First-principles data

ScPb2TaO6 [P4/mbm]
functional: r2SCAN
formation energy: -2.61 eV/atom

Mn8P2Sb5As [Cm]
functional: LDA
density of states within about 0.4 eV of the Fermi level: 0.765 states/eV per atom
spin polarisation near the Fermi level: -35.15 %
largest spin moment on one atom: 2.077 μB